DFT results

bare Co(0001), surface Co atom (bonded to H and 9 Co; level with the adsorbate-free surface's top heavy atom; one of 2 alike) beside reacted MeSH (split into CH3S (on Co) and H (on Co)), coverage 1.19 per nm² | r2SCAN on r2SCAN+rVV10 geometries (remark: other products may be lower) | net Bader charge of the cobalt atom in the ground state 0.06 e | final-state partial charge on Co from Bader analysis, including the charge of the core hole -0.06 e | local spin moment m<sub>s</sub>(Co) in the ground state 1.82 Bohr magnetons | μ<sub>spin</sub>(Co) with the core hole 0.47 Bohr magnetons
clean Si-Co-Si trilayer-terminated CoSi<sub>2</sub>(111), surface Co atom (bonded to 7 Si, and to C of the adsorbate; 0.3 Å below the adsorbate-free surface's top heavy atom) beside reacted W(CO)6 (split into C5O5W (on Co and Si) and CO (on Co)), coverage 0.91 per nm² | r2SCAN on r2SCAN+rVV10 geometries (remark: other products may be lower) | net Bader charge of the cobalt atom in the ground state -0.62 e | final-state partial charge on Co from Bader analysis, including the charge of the core hole -0.45 e